Computed values

The initial uptake of tricarbonyl(trimethylenemethane)ruthenium after the inhibitor 1,3-dimethylimidazol-2-ylidene (100 Pa; a full layer wherever it stays) on clean Ru(0001) compared with amorphous SiO₂ with an OH density of 4.1 nm⁻² (precursor at 10 Pa) was studied in transition-state theory on r²SCAN+rVV10 (no better than guessing on published processes) (remark: this method missed its lab check on sticking probabilities; first steps on ideal surfaces, not a film's selectivity; one patch of a glass that a learned potential made; the limits are for a further step that takes 1 s or no time; the reference surface relaxed to a lower form; the slab has a lower form; this approach missed its lab check on selectivity; uptake on Ru(0001) may be too low; uptake on SiO2 may be too high), where its lower bound on log10 of the ratio of uptake rates, Ru(0001) to SiO₂, at 150 °C equals -35.1, its lower bound on log10 of the ratio of uptake rates, Ru(0001) to SiO₂, at 250 °C equals -28.3, its lower bound on log10 of the ratio of uptake rates, Ru(0001) to SiO₂, at 350 °C equals -26.8, its upper limit of the common logarithm of the uptake rate on Ru(0001) divided by that on SiO₂, 150 °C equals -33.9, its upper limit of the common logarithm of the uptake rate on Ru(0001) divided by that on SiO₂, 250 °C equals -24.9 and its upper limit of the common logarithm of the uptake rate on Ru(0001) divided by that on SiO₂, 350 °C equals -23.5.